rhombohedral AlSc₃InN₅ in R3m, no. 160 by GGA-PBE -> average electron effective mass 0.48 m₀